a-GaZnO (Ga:Zn = 5:1), O atom (bonded to 3 Ga; 3.62 Å from the defect) at an O vacancy holding one H (charge +1; as H on metal; the missing O was bonded to 3 Ga; nearest metals Ga at 1.6 Å, Ga at 1.9 Å, Ga at 3.0 Å, Ga at 3.2 Å and Ga at 3.6 Å)
functional: HSE06 on r²SCAN geometries
remark: such values missed their lab check; a learned potential made the glass; includes a lasting rearrangement of the glass
¹⁷O QCC (C_Q): 5.30 MHz

thermal ALD of Ir on Ir(100) from Ir(CH2CHCH2)(CO)3, then O3, then H2, doses: 10 Pa for 2 s then 100 Pa for 10 s then 100 Pa for 10 s, with 5 s purges
functional: a mean-field microkinetic model on optB88-vdW//rev-vdW-DF2 (worse than guessing on published processes)
remark: this model missed its lab check; the precursor already loosens a ligand as it lands; the model has no sink for the precursor's carbon, so any that stays limits growth; no sign that the precursor is stable; the window has gaps
maximum ALD window temperature in a 50–400 °C scan: 225 °C

NH$_{2}$ adsorbed on a Rh(111) slab already carrying 2.5 Me-amd per nm², 1.57 nm² cell, Me-amd: N,N'-dimethylacetamidinate
functional: optB88-vdW//rev-vdW-DF2
remark: the same calculation in rev-vdW-DF2 missed its lab check on clean surfaces
formation energy ΔE$_{f}$ with respect to gaseous NH$_{3}$ and H$_{2}$: -0.37 eV

4H-SiC, complex of substitutional titanium on the silicon site and silicon on the carbon site, 4H polytype, charge +1, spin 1/2, on the quasi-cubic site of C and the quasi-cubic site of Si, about C3v symmetry, nucleus: Si with 3 Si at 2.19 to 2.20 Å and 1 Ti at 2.49 Å, part of the defect and with the most spin
functional: DD-PBE0 on HSE06 geometries
remark: the isotropic part lacks core polarization
²⁹Si isotropic hyperfine coupling constant: -119 MHz
anisotropic ²⁹Si hyperfine constant b (A∥ = a + 2b): -49.8 MHz

hydroxylated monoclinic HfO2(001), with 7.6 bridging OH per nm², N atom (in C11H24N3Zr; bonded to 2 C and Zr) of reacted ZrCp(NMe2)3 (turned into C11H24N3Zr (with H from the slab, on Hf and O)), coverage 0.95 per nm²
functional: r²SCAN ΔSCF on r²SCAN+rVV10 geometries
remark: its lab check passed, but had no case like this; other products may be lower
binding energy E$_{b}$ of the nitrogen 1s level with respect to the vacuum level of the surface without adsorbates (calibrated to one measured line): 402.58 eV

Si, complex of substitutional zinc and substitutional antimony, minimum-energy configuration at every charge state
functional: HSE06 hybrid DFT
minimum principal component of the elastic dipole tensor for q = 0 (positive = expansive): 3.9 eV
P$_{2}$ (q = 0), elastic dipole tensor eigenvalue with P$_{1}$ ≤ P$_{2}$ ≤ P$_{3}$ (positive for expansion): 10.2 eV
highest principal component of the elastic dipole tensor, P$_{max}$ (charge state 0, positive for expansion of the host): 11.3 eV

a-InZnO (In:Zn = 1:3), O atom (of a hydroxyl; neighbours Zn at 2.00 Å (which has 4 O), Zn at 2.08 Å (4 O), Zn at 2.10 Å (4 O); H at 0.972 Å; 0.97 Å from the defect) at interstitial H (charge -1; as a hydroxyl; nearest metals In at 2.5 Å, Zn at 2.5 Å, Zn at 2.6 Å, Zn at 2.6 Å and Zn at 2.7 Å)
functional: LAK on r²SCAN geometries
remark: such values missed their lab check; a learned potential made the glass; it may ionize in a larger cell; metals trap two of the electrons, and in HSE06 such forms are almost never as stable as charge +1; includes a lasting rearrangement of the glass
¹⁷O QCC (C_Q): -6.07 MHz
quadrupolar asymmetry parameter η$_{Q}$: 0.28

Nb$_{4}$N$_{3}$ (I4/mmm), interstitial tin
functional: optB86b-vdW on r²SCAN geometries
remark: not checked against measurements
Sn defect formation energy (reference: elemental bulk Sn): 7.16 eV

the aqueous oxidation of the Si-Si bond of SiH(OH)2-SiH3 (a cluster model of silicon) by ClO⁻, 3 further explicit waters, etchant at 1 mol/L, multistep oxidation
functional: LC-ωPBE-D3(BJ)/SMD//B3LYP-D4
remark: this method missed its lab check
relative Gibbs energy of the pre-reactive complex (25 °C, separated reactants as zero): 15.6 kJ mol⁻¹
activation free energy from the separated reactants to the first transition state (Si–O bond formation) at 25 °C: 39.6 kJ mol⁻¹
free energy of the adduct intermediate relative to the isolated reactants at 25 °C: 29.5 kJ mol⁻¹
Gibbs energy of the second transition state relative to the separated reactants (Si-O forms, Si-Si breaks and O-Cl breaks, 25 °C): 58.7 kJ/mol
ΔG$_{PC}$ relative to isolated reactants (T = 25 °C): -509.7 kJ mol⁻¹

aqueous cleavage of the Si-O bond of SiF-O at a corner of the cube Si8O12, whose other corners bear H (a cluster model of SiO2) by OH⁻, 3 extra explicit H2O, [etchant] = 1 M, associative pathway
functional: ωB97M-V/SMD//B3LYP-D4
remark: this method missed its lab check
gas-phase ΔE$_{el}$ part of the activation Gibbs energy at 25 °C: -65.3 kJ mol⁻¹
implicit solvation term in ΔG‡ (25 °C): 52.2 kJ mol⁻¹
zero-point correction to the Gibbs free energy barrier at 25 °C: 7.7 kJ mol⁻¹
thermal enthalpy term in the activation free energy at 25 °C: -2.0 kJ mol⁻¹
contribution of the entropy of activation to ΔG‡ at 25 °C (−TΔS‡): 61.6 kJ mol⁻¹

a-GaZnO (Ga:Zn = 2:1), O atom (bonded to 2 Ga and 1 Zn; 2.73 Å from the defect) at interstitial H (charge -1; as H on metal; nearest metals Ga at 1.6 Å, Ga at 2.7 Å, Zn at 2.8 Å, Zn at 3.0 Å and Ga at 3.0 Å)
functional: LAK on r²SCAN geometries
remark: such values missed their lab check; a learned potential made the glass; usually not the lowest form at this charge; includes a lasting rearrangement of the glass
¹⁷O QCC (C_Q): 4.55 MHz

amorphous In-Ga oxide (In:Ga = 1:5), Ga atom (with a share of the trapped electrons; neighbours O at 1.84, 1.88 and 1.91 Å; nearest metal In at 2.62 Å; 2.62 Å from the defect) at an O vacancy holding one H (charge -1; as H on metal; the missing O was bonded to 3 Ga; nearest metals Ga at 1.8 Å, Ga at 1.8 Å, Ga at 2.6 Å, Ga at 3.4 Å and Ga at 3.5 Å)
functional: HSE06 on r²SCAN geometries
remark: such values missed their lab check; a learned potential made the glass; metals trap two of the electrons, and in HSE06 such forms are almost never as stable as charge +1; includes a lasting rearrangement of the glass; the sign means little, as η is near 1
C_Q (e²qQ/h) of ⁷¹Ga: 15.4 MHz
quadrupolar asymmetry parameter η$_{Q}$: 0.94

diamond (C), complex of substitutional silicon and substitutional magnesium, charge -1, spin 1/2, about Cs symmetry, nucleus: Si with 4 C at 1.83 to 1.94 Å and 1 Mg at 2.22 Å, part of the defect, 1.94 Å from the atom with the most spin
functional: HSE06 hybrid DFT
remark: the isotropic part lacks core polarization
²⁹Si isotropic hyperfine coupling constant: -1.25 MHz
anisotropic ²⁹Si hyperfine constant b (A∥ = a + 2b): -3.37 MHz

C-type Y$_{2}$O$_{3}$, substitutional germanium on the yttrium site, charge 0, spin 1/2, on the Y site with 6 O at a mean 2.28 Å, about C3 symmetry, nucleus: Y with 6 O at 2.24 to 2.35 Å, 3.79 Å from the atom with the most spin, mean of 3 alike
functional: HSE06 hybrid DFT
remark: this charge is never the stable one
atomic spin population (Voronoi partitioning): 0.005 electrons
s-orbital spin population in the atom's PAW sphere: 0.001 electrons
integrated p spin density inside the atomic PAW sphere: 0.003 electrons
N$_{d}$↑ − N$_{d}$↓ in the atom's PAW sphere: 0.004 electrons
f-projected spin magnetization within the atom's PAW sphere: 0.001 electrons

In-Ga-Zn oxide (amorphous, 2:1:2 metal atomic ratio), In atom (neighbours O at 2.11, 2.15, 2.23, 2.23, 2.29 and 2.36 Å; nearest metal Ga at 3.15 Å; 3.82 Å from the defect) at an O vacancy (charge +2; the missing O was bonded to 1 In, 1 Ga and 1 Zn; nearest metals Ga at 1.9 Å, Zn at 2.0 Å, In at 2.6 Å, Ga at 3.3 Å and Ga at 3.3 Å)
functional: r2SCAN meta-GGA
remark: not checked against measurements; a learned potential made the glass; includes a lasting rearrangement of the glass; without the cell's charged background, about 0.2 eV higher per unit of positive charge; with the core hole its sign may differ
initial-state indium 1s core-electron binding energy minus its mean value in the film without defects: 0.38 eV
initial-state In 1s core-level shift (CLS) from the same atom's binding energy in the pristine structure: 0.44 eV

hydroxylated wurtzite ZnO(0001), with 5.6 bridging OH per nm², C atom (in C2H5OZn; bonded to 3 H and C) of the adsorbed product of the step O-ZnEt* + H2O2 → O-Zn(OEt)* + H2O (earlier: ZnEt2 binds at O-H and loses Et as C2H6), coverage 0.92 per nm²
functional: HSE06 ΔSCF on r²SCAN+rVV10 geometries
remark: its lab check passed, but had no case like this; the slab has an unscreened polarization field; the slab's own field lowers the top's lines by roughly 0.2 eV against the substrate's; the product may have lower forms
binding energy E$_{b}$ of the carbon 1s level with respect to the vacuum level of the surface without adsorbates (calibrated to one measured line): 288.23 eV